formula  system  theory  remark  result
the reaction C2H4* → CH2CH* + H* on Rh(111) precovered with 6.0 CH3C per nm²  1.01 nm² cell  optB88-vdW//rev-vdW-DF2  the same calculation in rev-vdW-DF2 missed its lab check on clean surfaces' barriers; any barrier to entering the layer is left out  saddle-point energy with respect to the gaseous reactant -0.19 eV
bond-breaking step that turns adsorbed AlHI2 into adsorbed AlHI plus iodine adatom on Al/Rh-terminated RhAl(110)  -  r²SCAN+rVV10//rev-vdW-DF2  the same calculation in rev-vdW-DF2 missed its lab check  saddle-point energy with respect to the gaseous reactant -3.29 eV
reaction Co(CO)3(NO)* → Co(CO)3* + NO* on Co/Si-terminated CoSi(100) precovered with 6.8 Cl per nm²  periodic surface cell of 1.17 square nanometres  optB88-vdW//rev-vdW-DF2  the same calculation in rev-vdW-DF2 missed its lab check on clean surfaces' barriers; the surface itself rearranges; the layer rearranges into a higher form than its reference, and a lower one may exist  saddle-point energy with respect to the gaseous reactant -0.20 eV
TaBr5* → TaBr4* + Br* on the N-terminated ε-TaN(10-11) surface  -  RPBE//rev-vdW-DF2  it probably has a faster way to split; a reactant or product has no intact minimum  saddle-point energy with respect to the gaseous reactant -2.34 eV
decomposition of surface-bound HCOOH to surface-bound HCOO and H on Mo(110) with 8.9 coadsorbed Cl atoms per nm²  periodic surface cell of 1.12 square nanometres  RPBE//rev-vdW-DF2  the layer rearranges into a higher form than its reference, and a lower one may exist; any barrier to entering the layer is left out  saddle-point energy with respect to the gaseous reactant 1.46 eV
the reaction SiH3N(CH3)2* → N(CH3)2* + SiH3* on Si-terminated IrSi(011) (axes b < a < c)  -  rev-vdW-DF2  this method missed its lab check; it probably has a faster way to split; only an estimate, as no saddle converged  saddle-point energy with respect to the gaseous reactant -1.27 eV
dissociation of adsorbed N2H4 into adsorbed NH2NH and H on NH-precovered Ir(111) (7.8 NH per nm²)  periodic surface cell of 1.03 square nanometres  r²SCAN+rVV10//rev-vdW-DF2  the same calculation in rev-vdW-DF2 missed its lab check on clean surfaces' barriers; any barrier to entering the layer is left out  saddle-point energy with respect to the gaseous reactant -0.10 eV
the reaction Cu(acac)2* → Cu(CH3C(O)CHC(CH2)O)(acac)* + H* on Al-terminated θ-CuAl2(001) precovered with 5.5 CH3 per nm²  1.83 nm² cell, acac: acetylacetonate  RPBE//rev-vdW-DF2  the surface itself rearranges; the layer rearranges into a higher form than its reference, and a lower one may exist  saddle-point energy with respect to the gaseous reactant 1.36 eV; transition-state destabilization relative to the clean surface, both energies referenced to the gas (positive = less stable) 2.69 eV
splitting of surface-bound HCN into surface-bound CH and one nitrogen adatom on the silicon/titanium-terminated (131) face of C54 TiSi2 (a-axis shortest, c-axis longest)  -  optB88-vdW//rev-vdW-DF2  the same calculation in rev-vdW-DF2 missed its lab check  saddle-point energy with respect to the gaseous reactant -1.42 eV
reaction Al(CH3)3* → Al(CH3)2* + CH3* on Al/Ni-terminated NiAl(110) precovered with 3.7 (Cp) per nm²  periodic surface cell of 1.64 square nanometres  r²SCAN+rVV10//rev-vdW-DF2  the same calculation in rev-vdW-DF2 missed its lab check on clean surfaces' barriers; the barrier may be too high, as the path starts above the reactants' lowest state; the saddle has no imaginary mode on a rigid slab; the saddle is mainly another motion than the bond's breaking  saddle-point energy with respect to the gaseous reactant 0.57 eV
reaction Ru(EtCp)2* → Ru(EtCp)* + (EtCp)* on Ru(0001) precovered with 5.0 O per nm²  periodic surface cell of 1.59 square nanometres  rev-vdW-DF2  this method missed its lab check on clean surfaces' barriers; a lower path, on which other bonds change too, may exist; the path may rise further; any barrier to entering the layer is left out; only an estimate, as no saddle converged  saddle-point energy with respect to the gaseous reactant 0.30 eV
reaction Al(C2H5)2(Cp)* → Al(C2H5)(Cp)* + C2H5* on Al/Sc-terminated Al3Sc(111)  -  RPBE//rev-vdW-DF2  -  saddle-point energy with respect to the gaseous reactant 0.58 eV
surface step SiH3OC(CH3)(CHC(CH3)(O))* → SiH2OC(CH3)(CHC(CH3)(O))* + H* on the Si-terminated CoSi2(111) surface  -  RPBE//rev-vdW-DF2  the saddle is mainly another motion than the bond's breaking  saddle-point energy with respect to the gaseous reactant 0.78 eV
reaction RhH(PF3)4* → RhH(PF3)3* + PF3* on Si-terminated MnP-type RhSi(011) (axes b < a < c)  -  RPBE//rev-vdW-DF2  -  saddle-point energy with respect to the gaseous reactant 1.38 eV
SiI2* → SiI* + I* on the Si-terminated NbSi2(10-12) surface  -  rev-vdW-DF2  this method missed its lab check  saddle-point energy with respect to the gaseous reactant -2.35 eV
bond scission of adsorbed WO2Br2 that gives WO2Br* and Br* on tungsten (110)  -  optB88-vdW//rev-vdW-DF2  the same calculation in rev-vdW-DF2 missed its lab check  saddle-point energy with respect to the gaseous reactant -4.38 eV
splitting of surface-bound CH3CH(CH3)CH3 into surface-bound CH3C(CH3)CH3 and one hydrogen adatom on the (001) face of beta-Mo2N terminated by molybdenum and nitrogen  -  RPBE//rev-vdW-DF2  -  saddle-point energy with respect to the gaseous reactant 1.48 eV
dissociation of adsorbed SiBr3I into SiBr2I* and Br* on Si-terminated t-MoSi2(112) (tetragonal)  -  optB88-vdW//rev-vdW-DF2  the same calculation in rev-vdW-DF2 missed its lab check  saddle-point energy with respect to the gaseous reactant -1.07 eV
decomposition of adsorbed Al(CH2CHCH2)I2 to adsorbed AlI2 and adsorbed CH2CHCH2 on Al/Co-terminated CoAl(110)  -  RPBE//rev-vdW-DF2  only an estimate, as no saddle converged  saddle-point energy with respect to the gaseous reactant -0.99 eV
bond scission of adsorbed N2O that gives N2* and O* on nickel (111)  -  RPBE//rev-vdW-DF2  -  saddle-point energy with respect to the gaseous reactant 0.55 eV
the reaction SiH3OC(CH3)(CHC(CH3)(O))* → SiH2OC(CH3)(CHC(CH3)(O))* + H* on Si-terminated NiSi2(111)  -  RPBE//rev-vdW-DF2  -  saddle-point energy with respect to the gaseous reactant 0.52 eV
elementary step Al(CH3CH(CH2)CH3)2Cl* → Al(CH3CH(CH2)CH3)2* + Cl* over the Al–Ir-terminated (110) surface of IrAl  -  RPBE//rev-vdW-DF2  the saddle has no imaginary mode on a rigid slab; the saddle is mainly another motion than the bond's breaking  saddle-point energy with respect to the gaseous reactant -0.05 eV